Computed values

Calculations on a neutral Ga vacancy in CeNiGa in P-62m (27-atom cell, from the pure elements) with DFT-HSE06 (remark: doubtful: it includes the strain energy of another functional's geometry) yield a ΔE_f of 2.96 eV. Calculations on WMo8 in I4/mmm with DFT-PBEsol yield an elastic tensor component C33 of 502.5 GPa, an elastic tensor component C44 of 112.0 GPa, a ν (Hill average) of 0.301, a longitudinal wave velocity of the polycrystalline aggregate of 6.346 km/s, a shear sound speed (polycrystalline) of 3.386 km/s and a Debye temperature Θ_D from the average sound velocity of 452.9 K.